Simulation summary

Within r2SCAN meta-GGA, an In atom (with a share of the trapped electrons; neighbours O at 2.11, 2.14, 2.26 and 2.46 Å; nearest metal In at 2.83 Å; 1.69 Å from the defect) at an O vacancy holding one H (charge -1; as H on metal; the missing O was bonded to 3 In and 1 Zn; nearest metals In at 1.7 Å, In at 2.3 Å, In at 2.5 Å, In at 2.5 Å and Zn at 3.5 Å) in amorphous indium-zinc oxide (1:1 In:Zn) (remark: not checked against measurements; a learned potential made the glass; it may ionize in a larger cell; metals trap two of the electrons, and in HSE06 such forms are almost never as stable as charge +1; without the cell's charged background, about 0.2 eV higher per unit of positive charge; with the core hole its sign may differ) is found to have an initial-state In 1s binding-energy shift (relative to its element's mean in the defect-free film) of 0.17 eV and an initial-state In 1s binding-energy shift (relative to the same atom without the defect) of -0.21 eV.

An O atom (bonded to 4 In; 2.67 Å from the defect) at an O vacancy holding one H (charge -1; as H on metal; the missing O was bonded to 2 In and 2 Zn; nearest metals Zn at 1.8 Å, Zn at 1.9 Å, In at 2.1 Å, In at 2.5 Å and Zn at 3.6 Å) in amorphous InGaZnO_x (In/Ga/Zn molar ratio 4/2/3) was studied in r2SCAN meta-GGA (remark: not checked against measurements; a learned potential made the glass; it may ionize in a larger cell; metals trap two of the electrons, and in HSE06 such forms are almost never as stable as charge +1; without the cell's charged background, about 0.2 eV higher per unit of positive charge; with the core hole its sign may differ), where its initial-state O 1s binding-energy shift (relative to its element's mean in the defect-free film) equals 0.27 eV and its initial-state O 1s binding-energy shift (relative to the same atom without the defect) equals 0.38 eV.

Within DFT (PBEsol), Pt8In2As [P4/mmm] (r2SCAN structure) is found to have a ballistic conductance per area (across the (001) plane) of 0.317 ×10¹⁵ S/m², a ballistic conductance per area (across the (100) plane) of 0.353 ×10¹⁵ S/m², a ballistic conductance per area (across the (110) plane) of 0.362 ×10¹⁵ S/m², a ballistic conductance per area (across the (101) plane) of 0.354 ×10¹⁵ S/m² and a ballistic conductance per area (across the (111) plane) of 0.361 ×10¹⁵ S/m².

Within scalar-relativistic ωB97M-V, an isolated pair of neutral Zn and Re atoms (lowest electronic state found, relative to the separate atoms) (remark: not checked against measurements; lacks spin-orbit coupling, which matters here) is found to have an interaction energy (1.6 Å apart) of 12.99 eV, an interaction energy (1.8 Å apart) of 6.084 eV, an interaction energy (2 Å apart) of 2.926 eV, an interaction energy (2.2 Å apart) of 1.283 eV, an interaction energy (2.4 Å apart) of 0.535 eV and an interaction energy (2.6 Å apart) of 0.190 eV.